First-principles data

Formula & Symmetry & Method & p-type doping limit above the VBM [eV] & n-type Fermi-level pinning position below the conduction band edge [eV] \\
\hline
BaTiN2 & P4/nmm, No. 129 & the study of doping limits (r²SCAN, against HSE06's band edges) & 0.39 & -1.03 \\
chalcopyrite CuBS$_2$ & - & the study of doping limits (r²SCAN, against HSE06's band edges) & -0.73 & 1.49 \\